gas-phase DEA channel WCl4(OH) + e⁻ → WCl4⁻ + OH | PBE0-D3(BJ)//ωB97X-D3(BJ) (remark: not checked against measurements) | thermochemical threshold at 0 K 1.33 eV